| Crystal | Case | Functional | Remark | Reactive adsorption energy relative to the gas-phase molecule (negative = exothermic) [eV] |
|---|---|---|---|---|
| Cl2 adsorbed on Si(100)-(2×1), with one OH and one H on each dimer, and every OH on the same side of the row | coverage 0.85 per nm², reacted: split into 2 × Cl (on Si), 1 Cl-Cl bond opened | rev-vdW-DF2//r²SCAN+rVV10 | not checked against measurements; other products may be lower | -3.50 |